We ran DFT-r2SCAN on Ho5Tl3 in I4/mcm and found that its n(Ho 5d) per atom summed over filled states is 1.9, its DOS-weighted average of E − EF over occupied Ho 5d states is -1.64 eV, its n(Tl 6s) per atom summed over filled states is 1.3, its DOS-weighted average of E − EF over occupied Tl 6s states is -7.05 eV, its n(Tl 6p) per atom summed over filled states is 2.6 and its DOS-weighted average of E − EF over occupied Tl 6p states is -1.74 eV.
We ran DFT-r2SCAN on Au3In2Pd2 in C2/m and found that its n(Pd 4d) per atom summed over filled states is 9.4, its DOS-weighted average of E − EF over occupied Pd 4d states is -2.76 eV, its n(Au 5d) per atom summed over filled states is 9.7, its DOS-weighted average of E − EF over occupied Au 5d states is -4.70 eV, its n(In 5s) per atom summed over filled states is 1.2 and its DOS-weighted average of E − EF over occupied In 5s states is -6.20 eV.
When Ce2Ge4NiPd in Amm2 is calculated with DFT-r2SCAN, the n(Ce 5d) per atom summed over filled states is 2.2, the DOS-weighted average of E − EF over occupied Ce 5d states is -2.65 eV, the n(Ce 4f) per atom summed over filled states is 1.1, the DOS-weighted average of E − EF over occupied Ce 4f states is -0.38 eV, the n(Ni 3d) per atom summed over filled states is 8.9 and the DOS-weighted average of E − EF over occupied Ni 3d states is -2.23 eV.
When CrF6TlZn in P312 is calculated with r²SCAN+U, the n(Tl 6s) per atom summed over filled states is 1.9, the thallium 6s band centre (filled states only, valence band top at zero) is -2.04 eV, the n(Tl 6p) per atom summed over filled states is 0.3, the thallium 6p band centre (filled states only, valence band top at zero) is -3.86 eV, the n(Zn 3d) per atom summed over filled states is 10 and the zinc 3d band centre (filled states only, valence band top at zero) is -4.15 eV.
When Ga4Pt3Y in P4/mmm is calculated with DFT-r2SCAN, the n(Ga 4p) per atom summed over filled states is 2.1 and the DOS-weighted average of E − EF over occupied Ga 4p states is -4.07 eV.
We ran r²SCAN+rVV10 on Mg2Rb2S2Se in C2/m and found that its n(Rb 4p) per atom summed over filled states is 6.0, its rubidium 4p band centre (filled states only, valence band top at zero) is -11.11 eV, its n(Se 4p) per atom summed over filled states is 5.5, its selenium 4p band centre (filled states only, valence band top at zero) is -1.40 eV, its n(S 3p) per atom summed over filled states is 5.4 and its sulfur 3p band centre (filled states only, valence band top at zero) is -2.44 eV.
We ran DFT-r2SCAN on CCr2Ir in R3m and found that its n(Cr 3d) per atom summed over filled states is 5.1, its DOS-weighted average of E − EF over occupied Cr 3d states is -2.85 eV, its n(Ir 5d) per atom summed over filled states is 7.8, its DOS-weighted average of E − EF over occupied Ir 5d states is -3.64 eV, its n(C 2p) per atom summed over filled states is 3.2 and its DOS-weighted average of E − EF over occupied C 2p states is -5.17 eV.
We ran DFT-r2SCAN on BaLaPt10 in Pmmm and found that its n(Ba 5p) per atom summed over filled states is 6.0, its DOS-weighted average of E − EF over occupied Ba 5p states is -12.63 eV, its n(La 5d) per atom summed over filled states is 1.9, its DOS-weighted average of E − EF over occupied La 5d states is -3.38 eV, its n(La 4f) per atom summed over filled states is 0.2 and its DOS-weighted average of E − EF over occupied La 4f states is -2.13 eV.
We ran DFT-r2SCAN on In3Pd12Ta in P4/mmm and found that its n(Ta 5d) per atom summed over filled states is 3.6, its DOS-weighted average of E − EF over occupied Ta 5d states is -3.44 eV, its n(Pd 4d) per atom summed over filled states is 9.3, its DOS-weighted average of E − EF over occupied Pd 4d states is -2.74 eV, its n(In 5s) per atom summed over filled states is 1.1 and its DOS-weighted average of E − EF over occupied In 5s states is -5.84 eV.
We ran DFT-r2SCAN on Pt2AuIn in P4/mmm and found that its n(Pt 5d) per atom summed over filled states is 9.1, its DOS-weighted average of E − EF over occupied Pt 5d states is -2.97 eV, its n(Au 5d) per atom summed over filled states is 9.6, its DOS-weighted average of E − EF over occupied Au 5d states is -4.74 eV, its n(In 5s) per atom summed over filled states is 1.2 and its DOS-weighted average of E − EF over occupied In 5s states is -6.30 eV.
When Al5CuIr4 in P4/mmm is calculated with DFT-r2SCAN, the n(Ir 5d) per atom summed over filled states is 8.2, the DOS-weighted average of E − EF over occupied Ir 5d states is -4.09 eV, the n(Cu 3d) per atom summed over filled states is 9.7, the DOS-weighted average of E − EF over occupied Cu 3d states is -4.30 eV, the n(Al 3p) per atom summed over filled states is 2.2 and the DOS-weighted average of E − EF over occupied Al 3p states is -5.46 eV.
We ran r²SCAN+rVV10 on GaScSr2Te5 in Cmc2_1 and found that its n(Sc 3d) per atom summed over filled states is 1.6, its scandium 3d band centre (filled states only, valence band top at zero) is -1.97 eV, its n(Ga 4s) per atom summed over filled states is 1.2, its gallium 4s band centre (filled states only, valence band top at zero) is -7.06 eV, its n(Ga 4p) per atom summed over filled states is 1.9 and its n(Te 5s) per atom summed over filled states is 1.8.
We ran DFT-r2SCAN on Dy5Ni2In4 in Pbam and found that its n(In 5p) per atom summed over filled states is 2.3 and its DOS-weighted average of E − EF over occupied In 5p states is -2.21 eV.
We ran DFT-r2SCAN on CoGa6Ni2 in P-3m1 and found that its n(Co 3d) per atom summed over filled states is 8.0, its DOS-weighted average of E − EF over occupied Co 3d states is -1.48 eV, its n(Ni 3d) per atom summed over filled states is 8.9, its DOS-weighted average of E − EF over occupied Ni 3d states is -2.16 eV, its n(Ga 4s) per atom summed over filled states is 1.1 and its DOS-weighted average of E − EF over occupied Ga 4s states is -6.61 eV.
When Ba2Cr7Ga2O22Sn2Zn2 in P-3m1 is calculated with r²SCAN+U, the n(Ba 5p) per atom summed over filled states is 5.9, the DOS-weighted average of E − EF over occupied Ba 5p states is -11.48 eV, the n(Zn 3d) per atom summed over filled states is 9.9, the DOS-weighted average of E − EF over occupied Zn 3d states is -5.46 eV, the n(Ga 4s) per atom summed over filled states is 0.5 and the DOS-weighted average of E − EF over occupied Ga 4s states is -6.50 eV.
When Ag2AlAu4Ca in R-3m is calculated with DFT-r2SCAN, the n(Ag 4d) per atom summed over filled states is 9.9, the DOS-weighted average of E − EF over occupied Ag 4d states is -4.76 eV, the n(Au 5d) per atom summed over filled states is 9.7, the DOS-weighted average of E − EF over occupied Au 5d states is -4.76 eV, the n(Al 3p) per atom summed over filled states is 2.6 and the DOS-weighted average of E − EF over occupied Al 3p states is -4.01 eV.
We ran DFT-r2SCAN on MnRu5Si4 in P4/mmm and found that its n(Mn 3d) per atom summed over filled states is 5.5, its DOS-weighted average of E − EF over occupied Mn 3d states is -2.86 eV, its n(Ru 4d) per atom summed over filled states is 7.6, its DOS-weighted average of E − EF over occupied Ru 4d states is -3.11 eV, its n(Si 3p) per atom summed over filled states is 2.6 and its DOS-weighted average of E − EF over occupied Si 3p states is -5.18 eV.
When AlPd5Ti6 in Immm is calculated with DFT-r2SCAN, the n(Ti 3d) per atom summed over filled states is 2.9, the DOS-weighted average of E − EF over occupied Ti 3d states is -1.71 eV, the n(Pd 4d) per atom summed over filled states is 9.2, the DOS-weighted average of E − EF over occupied Pd 4d states is -3.83 eV, the n(Al 3p) per atom summed over filled states is 2.6 and the DOS-weighted average of E − EF over occupied Al 3p states is -2.90 eV.
We ran DFT-r2SCAN on Ga5Mg6Zn in Cmmm and found that its n(Zn 3d) per atom summed over filled states is 10, its DOS-weighted average of E − EF over occupied Zn 3d states is -7.63 eV, its n(Ga 4s) per atom summed over filled states is 1.5, its DOS-weighted average of E − EF over occupied Ga 4s states is -6.08 eV, its n(Ga 4p) per atom summed over filled states is 2.9 and its DOS-weighted average of E − EF over occupied Ga 4p states is -3.05 eV.
We ran r²SCAN+rVV10 on BeCl3K in C2/m and found that its n(K 3p) per atom summed over filled states is 6.0, its potassium 3p band centre (filled states only, valence band top at zero) is -11.23 eV, its n(Cl 3p) per atom summed over filled states is 5.5 and its chlorine 3p band centre (filled states only, valence band top at zero) is -1.35 eV.
We ran r²SCAN+U on Ce2O4PuTe in P4/mmm and found that its n(Te 5p) per atom summed over filled states is 4.6 and its DOS-weighted average of E − EF over occupied Te 5p states is -2.36 eV.
We ran DFT-r2SCAN on Ga3Ni4Pt in Pmma and found that its n(Ni 3d) per atom summed over filled states is 8.9, its DOS-weighted average of E − EF over occupied Ni 3d states is -1.95 eV, its n(Pt 5d) per atom summed over filled states is 9.0, its DOS-weighted average of E − EF over occupied Pt 5d states is -3.70 eV, its n(Ga 4s) per atom summed over filled states is 1.1 and its DOS-weighted average of E − EF over occupied Ga 4s states is -7.69 eV.
We ran DFT-r2SCAN on Cu4KSe3 in P4/mmm and found that its n(K 3p) per atom summed over filled states is 6.0, its DOS-weighted average of E − EF over occupied K 3p states is -14.51 eV, its n(Cu 3d) per atom summed over filled states is 9.8, its DOS-weighted average of E − EF over occupied Cu 3d states is -2.29 eV, its n(Se 4p) per atom summed over filled states is 5.0 and its DOS-weighted average of E − EF over occupied Se 4p states is -3.73 eV.
We ran r²SCAN+U on Cr4F24NbZr3 in Pm and found that its n(Cr 3d) per atom summed over filled states is 4.2, its chromium 3d band centre (filled states only, valence band top at zero) is -2.02 eV, its n(Zr 4d) per atom summed over filled states is 1.5, its zirconium 4d band centre (filled states only, valence band top at zero) is -7.60 eV, its n(Nb 4d) per atom summed over filled states is 2.5 and its niobium 4d band centre (filled states only, valence band top at zero) is -5.46 eV.